Calculated properties

According to G0W0@ωB97X-D3(BJ)//ωB97X-D3(BJ), gaseous Al(MeCp)Me (name: methyl(methylcyclopentadienyl)aluminium) (remark: not checked against measurements) has a binding energy of occupied level 7 (counted from the highest, with levels of like energy grouped) of 12.7 eV, a binding energy of occupied level 8 (counted from the highest, with levels of like energy grouped) of 13.0 eV, a binding energy of occupied level 9 (counted from the highest, with levels of like energy grouped) of 13.4 eV, a binding energy of occupied level 10 (counted from the highest, with levels of like energy grouped) of 13.7 eV, a binding energy of occupied level 11 (counted from the highest, with levels of like energy grouped) of 14.0 eV and a binding energy of occupied level 12 (counted from the highest, with levels of like energy grouped) of 14.8 eV. At the r2SCAN meta-GGA level, a Zn atom (bonded to 5 O at 1.89 to 2.48 Å) in amorphous multicomponent oxide with In, Ga and Zn cations in a mole ratio of 3:2:1 (no defects, quench #8) (remark: such values missed their lab check; a learned potential made the glass) shows a quadrupole coupling C_Q of ⁶⁷Zn of -33.1 MHz and a field-gradient asymmetry η of 0.51.